Computed values

Calculations on a Zn atom (neighbours O at 1.93, 1.93, 2.04 and 2.05 Å; H at 1.74 Å; nearest metal In at 2.90 Å; 1.74 Å from the defect) at interstitial H (charge 0; as H on metal; nearest metals Zn at 1.7 Å, In at 2.4 Å, Ga at 2.5 Å, Ga at 2.6 Å and In at 3.0 Å) in amorphous InGaZnO₄ generated with a cooling rate of 3 K/ps with LAK on r2SCAN geometries (remark: a learned potential made the glass; this form is never the stable one in HSE06) yield a s-projected atomic spin population (PAW sphere) of -0.016 electrons, a spin-up minus spin-down p occupancy of the atom's PAW sphere of -0.003 electrons and a d-projected spin population within the atomic PAW sphere of 0.083 electrons.